| formula | space group | method | result |
|---|---|---|---|
| Pd5ZnAl4 | P4/mmm, #123 | r2SCAN | unscreened Drude plasma energy 7.53 eV; minimum unscreened plasma energy over polarizations 7.26 eV; lowest plasmon energy ħω_pl 18.24 eV; plasmonic figure of merit −ε′/ε″ at 633 nm 3.7; solar energy absorption of an opaque layer 24 %; visible light transmittance of a 10 nm film 68 % |
| Hf4AlC2N | P63/mmc | r2SCAN | unscreened Drude plasma energy 3.71 eV; minimum unscreened plasma energy over polarizations 2.96 eV; lowest plasmon energy ħω_pl 18.21 eV; solar energy absorption of an opaque layer 50 %; visible light transmittance of a 10 nm film 24 %; hyperbolic window width 0.00 eV |
| YbHfP2 | R-3m, #166 | r2SCAN | unscreened Drude plasma energy 2.24 eV; lowest plasmon energy ħω_pl 18.17 eV; solar energy absorption of an opaque layer 56 %; visible light transmittance of a 10 nm film 37 %; hyperbolic window width 0.00 eV; mean imaginary part of the interband dielectric function from 800 to 2500 nm 24 |
| Ca8NiAu2 | C2/m | r2SCAN | unscreened Drude plasma energy 2.54 eV; minimum unscreened plasma energy over polarizations 2.16 eV; lowest plasmon energy ħω_pl 4.11 eV; width Δ(ħω) of the transparency band above the plasmon 0.00 eV; plasmonic figure of merit −ε′/ε″ at 633 nm 0.96; solar energy absorption of an opaque layer 33 % |